Simulation summary

compound & space group & system & method & result \\
\hline
Nb3Se4 & P6_3/m & - & DFT (PBEsol) & density of states within about 0.4 eV of the Fermi level 0.421 states/eV per atom \\
Al4MnPt3Y2 & C222 & - & HSE12s & density of states within about 0.4 eV of the Fermi level 0.492 states/eV per atom; spin polarisation near the Fermi level -1.23 %; largest spin moment on one atom 4.353 μB \\
Cu2Ni & P-3m1 & neutral Cu(Ni) center, 27-atom cell & DFT (PBEsol) & density of states within about 0.4 eV of the Fermi level 0.649 states/eV per atom; spin polarisation near the Fermi level -8.70 %; largest spin moment on one atom 0.137 μB \\
C15 Ir2Np & - & Sr(Np) center, 1 in 8 & DFT (PBEsol) & density of states within about 0.4 eV of the Fermi level 1.970 states/eV per atom; spin polarisation near the Fermi level 62.62 %; net spin moment of the cell 23.56 μB; largest spin moment on one atom 3.293 μB \\
IrMnTi4 & P4/mmm & Ag(Ir) center, 1 in 4 & r2SCAN+rVV10 & density of states within about 0.4 eV of the Fermi level 1.019 states/eV per atom; spin polarisation near the Fermi level -25.28 %; largest spin moment on one atom 1.586 μB \\
AuMg4Pd3 & R-3m & neutral Pd(Au) center, 32-atom cell & r2SCAN meta-GGA & density of states within about 0.4 eV of the Fermi level 0.338 states/eV per atom \\
AuC2Nb4Si & P-6m2 & neutral Va(Si) center, 32-atom cell & r2SCAN meta-GGA & density of states within about 0.4 eV of the Fermi level 0.465 states/eV per atom \\
Nb2Pt & P4/nmm & - & vdW-DF3-opt2 & density of states within about 0.4 eV of the Fermi level 0.844 states/eV per atom \\
PdSi4Ti2Zr & Pm & Ge(Si) center (next to 2 Pd, 2 Si and 4 Ti), 12.5% Ge & DFT (PBEsol) & density of states within about 0.4 eV of the Fermi level 0.482 states/eV per atom \\
Ba2In3Ga4Sn & P-4m2 & neutral Ga vacancy (site 3 of 3), 30-atom cell & HSE06 hybrid DFT & density of states within about 0.4 eV of the Fermi level 0.309 states/eV per atom \\
CoPt7 & Fm-3m & - & HSE06 hybrid DFT & density of states within about 0.4 eV of the Fermi level 0.577 states/eV per atom; spin polarisation near the Fermi level -26.24 %; largest spin moment on one atom 2.526 μB \\
Se4Ti3 & P6_3/m & Br(Se) center (4-fold site), 1 in 16 & DFT (PBEsol) & density of states within about 0.4 eV of the Fermi level 0.584 states/eV per atom \\
TiCoCuAl & F-43m & Zn substituting for Cu, 1 in 8 & r2SCAN meta-GGA & density of states within about 0.4 eV of the Fermi level 0.699 states/eV per atom \\
Zr2Fe2Cu & C2/c & - & DFT (PBEsol) & density of states within about 0.4 eV of the Fermi level 1.122 states/eV per atom \\
Ba2Mg3Si4 & P-1 & Sr(Ba) center (14-fold site), 1 in 8 & r2SCAN meta-GGA & density of states within about 0.4 eV of the Fermi level 0.254 states/eV per atom \\
Hf2CoAl8 & P4/mmm & - & HSE06 hybrid DFT & density of states within about 0.4 eV of the Fermi level 0.288 states/eV per atom \\
Ge3Ni4SiTi4 & Pm & Zn(Ni) center (site 1 of 4), 1 in 8 & HISS & density of states within about 0.4 eV of the Fermi level 0.354 states/eV per atom \\
Ba5V5O14 & P-3m1 & - & PBEsol+U & density of states within about 0.4 eV of the Fermi level 0.212 states/eV per atom; spin polarisation near the Fermi level 99.70 %; largest spin moment on one atom 2.136 μB \\
Ti2GaN & P63/mmc & Zr substituting for Ti, 1 in 16 & rev-vdW-DF2 & density of states within about 0.4 eV of the Fermi level 0.446 states/eV per atom \\
NbSn4Ti & I4/mcm & - & DFT (PBEsol) & density of states within about 0.4 eV of the Fermi level 0.676 states/eV per atom \\
Mg4La2PdAu & Amm2 & Cu substituting for Au, 1 in 4 & AM05 & density of states within about 0.4 eV of the Fermi level 0.626 states/eV per atom \\
MoRuTaTi & F-43m & Hf(Mo) center, 1 in 8 & HSEsol & density of states within about 0.4 eV of the Fermi level 0.470 states/eV per atom \\
CrN2W & Cm & - & r2SCAN meta-GGA & density of states within about 0.4 eV of the Fermi level 0.357 states/eV per atom; largest spin moment on one atom 2.909 μB \\
Pt2Si & I4/mmm & Li(Pt) center, 1 in 32 & r2SCAN meta-GGA & density of states within about 0.4 eV of the Fermi level 0.286 states/eV per atom \\
rock-salt CTi & - & Re(Ti) center, 6.25% Re & rev-vdW-DF2 & density of states within about 0.4 eV of the Fermi level 0.271 states/eV per atom \\
Ge2IrTi2 & C2/m & - & HSE06 hybrid DFT & density of states within about 0.4 eV of the Fermi level 0.412 states/eV per atom \\
NiTi2 & Fd-3m & Hf(Ti) center (6-fold site), 1 in 16 & HSE06 hybrid DFT & density of states within about 0.4 eV of the Fermi level 0.439 states/eV per atom \\
Mg5Si3 & Fmmm & - & HSE06 hybrid DFT & density of states within about 0.4 eV of the Fermi level 0.245 states/eV per atom \\
AlCCo2Ru & P4/mmm & neutral Co(Ru) center, 30-atom cell & r2SCAN meta-GGA & density of states within about 0.4 eV of the Fermi level 0.445 states/eV per atom; spin polarisation near the Fermi level -5.81 %; net spin moment of the cell 11.17 μB; largest spin moment on one atom 1.077 μB \\
HfN4Sc4 & I4/m & Zr(Hf) center, 1 in 4 & r2SCAN meta-GGA & density of states within about 0.4 eV of the Fermi level 0.323 states/eV per atom \\
AlCuSc2 & P4/mmm & Zr(Sc) center, 12.5% Zr & WC & density of states within about 0.4 eV of the Fermi level 0.770 states/eV per atom \\
Al5CoNi3Pt & P4mm & - & DFT-LDA & density of states within about 0.4 eV of the Fermi level 0.463 states/eV per atom \\